[r2SCAN+rVV10//rev-vdW-DF2] formation of Mo(NH2)* and H2O* from Mo(NH2)(OH)* and H* on the (001) facet of β-Mo2N terminated by both molybdenum and nitrogen (remark: this method puts whole depositions too far uphill; the program warned about an electronic state): reaction energy with each species adsorbed separately = 1.72 eV
[rev-vdW-DF2] the reaction B2* → 2 B* on Rh(111) (remark: not checked against measurements): reaction energy with each species adsorbed separately = -0.07 eV
[optB88-vdW//rev-vdW-DF2] the reaction Ru(C2H5)Cp(CO)2* + O* → Ru(CH3CH)Cp(CO)2* + OH* on Ru(10-11) (remark: this method puts whole depositions too far uphill): reaction energy with each species adsorbed separately = -0.71 eV
[HSE06-D3(BJ)//r2SCAN+rVV10] amorphous TiO2 with 4.1 OH per nm², reaction [C4H9S]* + MoO2Cl2 → Cl* + [C4H9S]MoO2Cl at a full inhibitor layer of butanethiol (bound by BuSH + OH* → C4H9S* + H2O; 2.7 per nm²), 1.46 nm² cell (remark: not checked against measurements; in the adsorbed product the ligand only bridges to the surface; one patch of a glass that a learned potential made): reaction energy from the separated reactants to the adsorbed products = -1.42 eV
[optB88-vdW//r2SCAN+rVV10] dimerized Si(100)-(2×1) surface saturated with one H atom per dimer atom, reaction [C4H9O3P]H* + MoCl5 → [C4H9O3P]MoCl4* + HCl at a full inhibitor layer of butylphosphonic acid (bound by BuPO3H2 + H* → PC4H10O3* + H2; 5.1 per nm²), less one molecule per cell,, A = 1.18 nm² per cell (remark: not checked against measurements): reaction energy from the separated reactants to the separated products = 0.13 eV
[optB88-vdW//rev-vdW-DF2] CH2CO(a) → CH2C(a) + O(a) on the Ir(111) facet (remark: not checked against measurements): reaction energy with each species adsorbed separately = -0.20 eV
[optB88-vdW//rev-vdW-DF2] CH2NH2* → CH2NH* + H* on the Si-terminated C54-TiSi2(111) surface (remark: not checked against measurements): reaction energy with each species adsorbed separately = -0.28 eV
[r2SCAN+rVV10] amorphous MoO3 slab with a surface OH density of 4.1 per nm², modeling the native oxide on molybdenum, reaction O-H* + MoCl5 → O-MoCl4* + HCl at a full inhibitor layer of ethanol (bound by EtOH + OH* → C2H5O* + H2O; 3.4 per nm²), A = 1.46 nm² per cell (remark: not checked against measurements; one patch of a glass that a learned potential made): reaction energy from the separated reactants to the separated products = -0.12 eV
[rev-vdW-DF2//r2SCAN+rVV10] clean (110) facet of Mo, reaction Mo(cht)(CO)3 → Mo(cht)(CO)2* + CO* (Mo(cht)(CO)3 = tricarbonyl(cycloheptatriene)molybdenum) at a full inhibitor layer of butanethiol (bound by BuSH → C4H9S* + ½ H2; 5.9 per nm²), less one molecule per cell,, A = 1.54 nm² per cell (remark: not checked against measurements; a spectator ligand has slipped on or left its metal; other bonds change too; the inhibitors move aside, over an unknown barrier): reaction energy from the separated reactants to the adsorbed products = -0.10 eV
[RPBE//rev-vdW-DF2] surface dissociation step AlH3Cl* + * → AlH2Cl* + H* on Al/Ni-terminated NiAl(110) (remark: this method puts whole depositions too far uphill): reaction energy with each species adsorbed separately = -0.11 eV
[rev-vdW-DF2] SiHCl2* dissociation to SiHCl* and Cl* on Mo/Si-terminated t-MoSi2(110) (remark: not checked against measurements): reaction energy with each species adsorbed separately = -0.27 eV
[HSE06-D3(BJ)//r2SCAN+rVV10] Cu2O(100) with 5.6×10¹⁴ cm⁻² bridging OH (copper native oxide model), reaction Hf(OtBu)4 → Hf(OtBu)3* + OtBu* (with further changes of bonds; Hf(OtBu)4 = tetrakis(tert-butoxo)hafnium), A = 1.43 nm² per cell (remark: not checked against measurements; other bonds change too): reaction energy from the separated reactants to the adsorbed products, with the surface annealed = -1.50 eV
[r2SCAN+rVV10] a-HfO2 with a surface OH coverage of 6.7 per nm², reaction O-H* + Ru(EtCp)2 → O-Ru(EtCp)* + EtCpH (Ru(EtCp)2 = bis(ethylcyclopentadienyl)ruthenium) at a full inhibitor layer of butylphosphonic acid (bound by BuPO3H2 + OH* → PC4H10O3* + H2O; 3.3 per nm²), less one molecule per cell,, A = 1.19 nm² per cell (remark: not checked against measurements; one patch of a glass that a learned potential made): reaction energy from the separated reactants to the adsorbed products = 0.59 eV, reaction energy from the separated reactants to the separated products = 1.23 eV
[optB88-vdW//rev-vdW-DF2] reaction Ni(tmeda)Cl* → NiCl* + tmeda* on Ni-terminated δ-Ni2Si(100) (axes b < a < c), tmeda: tetramethylethylenediamine (remark: this method puts whole depositions too far uphill): reaction energy with each species adsorbed separately = -0.50 eV
[optB88-vdW//r2SCAN+rVV10] bare Cu(111), reaction triazole → C2H3N3* (with its ring open; triazole = 1,2,4-triazole), 0.88 nm² cell (remark: not checked against measurements): reaction energy from the separated reactants to the adsorbed products, with the surface annealed = -0.91 eV
[optB88-vdW//rev-vdW-DF2] reaction cyclo[C(CH2CH3)CH2CH2CHCH]* → EtCpH* + H* on Ni/Si-terminated NiSi(010) (axes b < a < c), EtCpH: 1-ethylcyclopentadiene (remark: not checked against measurements): reaction energy with each species adsorbed separately = -0.46 eV
[optB88-vdW//rev-vdW-DF2] the reaction Al(acac)(CH3)* → Al(CH3)* + acac* on Ni(111), acac: acetylacetonate (remark: this method puts whole depositions too far uphill): reaction energy with each species adsorbed separately = 1.02 eV
[RPBE//rev-vdW-DF2] reaction Ti(CH3CH(CH3)O)(NH)* → Ti(CH3CH(CH3)O)N* + H* on N/Ti-terminated TiN(100) (remark: this method puts whole depositions too far uphill): reaction energy with each species adsorbed separately = 0.95 eV
[r2SCAN+rVV10] (101) surface of α-cristobalite SiO2 with 4.9 F/nm², etch step (*O)3SiF + CF3(g) → (*O)2SiF• + *OCF3 (CF3• breaking the Si-O back bond, from the O side), surface area of 1.63 nm² per cell (remark: not checked against measurements; other bonds change too): reaction energy relative to the separated reactants = 0.53 eV
[r2SCAN on r2SCAN+rVV10 geometries] phosphosilicate glass with one P to eight Si (modelled as Si32P4O74), reaction P-O + HF → P-F + H-O of one molecule with one P-O bond, at one 1.58 Å bond picked for a low transition state, with the attacked P bonded to 4 O, and the leaving O to 2 P at an angle of 132° to the bond (remark: the same calculation in r2SCAN+rVV10 missed its lab check on reaction energies; the glass is a bond-switching model): energy of reaction from the separated gas molecule and glass, negative when energetically favored = -0.28 eV
[HSE06-D3(BJ)//r2SCAN+rVV10] a-Al2O3 with a surface OH coverage of 7.2 per nm², reaction EtI → I* + C2H5* (EtI = iodoethane), A = 1.11 nm² per cell (remark: not checked against measurements; one patch of a glass that a learned potential made; other bonds change too; the slab has a lower form): reaction energy from the separated reactants to the adsorbed products, with the surface annealed = -0.51 eV
[rev-vdW-DF2] TaH* + H* → Ta* + H2* on the silicon-terminated (10-12) surface of TaSi2 (remark: this method puts whole depositions too far uphill; the surface itself rearranges): reaction energy with each species adsorbed separately = 0.90 eV
[RPBE//rev-vdW-DF2] reaction Rh(CO)2* → Rh(CO)* + CO* on Si-terminated MnP-type RhSi(011) (axes b < a < c) (remark: this method puts whole depositions too far uphill): reaction energy with each species adsorbed separately = 0.63 eV
[optB88-vdW//rev-vdW-DF2] reaction Ta((CH3)3CN)(N(CH3)2)2(NH3)* → Ta((CH3)3CN)(N(CH3)2)(NH3)* + N(CH3)2* on N-terminated ε-TaN(10-11) (remark: this method puts whole depositions too far uphill): reaction energy with each species adsorbed separately = -0.97 eV
[optB88-vdW//rev-vdW-DF2] the reaction PtCl2(CO)* → PtCl2* + CO* on Si-terminated PtSi(011) (axes b < a < c) (remark: this method puts whole depositions too far uphill): reaction energy with each species adsorbed separately = 0.50 eV
[rev-vdW-DF2//r2SCAN+rVV10] (0001) surface of β-Si3N4 with 6.0 OH and 6.0 NH groups per square nanometre, reaction N-H* + Hf(NMe2)4 → N-Hf(NMe2)3* + HNMe2 (Hf(NMe2)4 = tetrakis(dimethylamido)hafnium) at a full inhibitor layer of bis(dimethylamino)dimethylsilane (bound by SiMe2(NMe2)2 + H* → SiC4H12N* + C2H7N; 2.0 per nm²), less one molecule per cell,, A = 1.50 nm² per cell (remark: not checked against measurements; other bonds change too; the slab has a lower form): reaction energy from the separated reactants to the adsorbed products = 0.41 eV, reaction energy from the separated reactants to the separated products = -0.17 eV
[r2SCAN+rVV10//rev-vdW-DF2] AlH(CH3)Cl(ads) → Al(CH3)Cl(ads) + H(ads) on Al-terminated Al3Ti(110) (remark: this method puts whole depositions too far uphill): reaction energy with each species adsorbed separately = 0.01 eV